{"compound": "SrMg4ZnIn2", "space_group": "R-3m", "method": "DFT (r2SCAN)", "elastic constant (C11) [GPa]": 74.7, "elastic constant (C12) [GPa]": 33.3, "elastic constant (C13) [GPa]": 20.5, "elastic constant (C33) [GPa]": 38.0, "elastic constant (C44) [GPa]": 18.9, "elastic constant (C14) [GPa]": -4.3}